Calculated properties

- Ir₂FeHf₃ (P4/mmm), (001) in-plane biaxial strain of +2.4%: PET-OMat-S (machine-learned potential) volume 17.4 Å³/atom
- Pd₂Se₃ (R-3m), under 3 GPa pressure: r2SCAN+rVV10 volume 18.3 Å³/atom